Computed values

[CCSD(T) embedded in RPA+] rock-salt cesium fluoride, neutral F vacancy, net charge 0, unpaired electrons: 1 (remark: not checked against measurements): ΔE_f referenced to half a gas-phase F2 molecule = 6.36 eV
[RPA+ on HSE06's orbitals] rock-salt strontium sulfide, Schottky-type pair of vacancies (remark: not checked against measurements): formation energy for non-interacting defects with full formal charges = 5.83 eV